First-principles data

MeSH adsorbed on dried amorphous SiO2, with strained, exposed Si and 1.4 free OH per nm², coverage 0.69 per nm², intact; ωB97M-V//r2SCAN+rVV10 (remark: the same calculation in r2SCAN+rVV10 missed its lab check; one small patch, and a learned potential made the glass; the surface is metastable, as it has a lower form); adsorbate binding energy E_b (more negative = stronger binding): -0.91 eV